Computed values

Task: estimate the r2SCAN meta-GGA result for Nb interstitial migration in Ta2AlC [P6_3/mmc].
Answer: local magnetic moment on Nb in the most stable configuration 0 Bohr magnetons, ΔV_rel (ground state) 17.2 Å^3, nearest niobium-aluminum separation in the lowest-energy state 2.81 angstrom and nearest niobium-tantalum separation in the lowest-energy state 2.90 angstrom

Q: What does r2SCAN meta-GGA give for a single additional Nb atom in HfB2 [P6/mmm] (having taken the site of one B, which it pushed off)?
A: The magnetic moment on the Nb atom is 0 Bohr magnetons, the relaxation volume is 33.1 Å^3, the shortest niobium-boron distance is 1.99 angstrom and the shortest niobium-hafnium distance is 2.48 angstrom.